crystal; space group; case; method; electron affinity [eV]; observed
Hf2ZrSe6; C2/m; sheet, 1 layer; PBE0@PBE; 4.3; -
t-ZrO2 (100); -; 3.6 Å thin film; PBEsol; 2.6; ZrO2 (phase not stated): electron affinity 2.5 eV